Q: What does RPBE give for the Cu₃Pd overlayer on Ir(111) (35 °C, 100 Pa)?
A: The lowest exchange energy with the second layer is 1.06 eV and the barrier of O + H is 0.95 eV.

Q: What does VASP (RPBE) give for Pt/Ru(0001), 160 °C, 100 Pa?
A: The lowest exchange energy with the second layer is 0.61 eV, the barrier of O + H is 0.96 eV, the barrier of OH + H is 0.60 eV and the log10 of the cleaning time in seconds is 0.05.

Q: What does VASP (RPBE) give for Pt₃Sn/Ir(111) under −1.5% strain at 180 °C?
A: The lowest exchange energy with the second layer is 0.77 eV, the M-CO stretch of atop CO is 489 cm⁻¹, the desorption temperature is 189 K and the CO coverage is 0.00 ML.

Q: What does RPBE give for Os(0001) (ε = +2%, T = 400 °C, p = 10000 Pa)?
A: The lowest exchange energy with the second layer is 0.00 eV, the barrier of O + H is 1.67 eV and the barrier of OH + H is 0.86 eV.